formula; space group; functional; remark; result
KTlHfF6; P312; GGA-PBEsol; -; "lowest Γ-point phonon frequency excluding acoustic modes (imaginary reported as negative) -25.14 cm^-1; ⟨ε∞⟩ 2.235; mean long-wavelength refractive index 1.495; linear birefringence (e-ray index minus o-ray index) -0.098"
tantalum nickel boride (TaNi2B4); No. 71; HSE; without LO-TO splitting; maximum zone-center phonon frequency (no LO-TO splitting) 865 cm^-1